Computed values

Q: What does r2SCAN+rVV10 give for Na₃Sr₃GaAs₄ (P6₃mc)?
A: The switching barrier upper bound is 54.8 meV/atom, the polar well depth upper bound is 54.8 meV/atom and the non-polar reference's energy above the crystal is 54.8 meV/atom.